Computed values

crystal, space group, case, functional, calculated E_g [eV]
YPdAs(11-20) slab, P6_3mc, 4.3 Å thick, DFT-HSE06, 1.49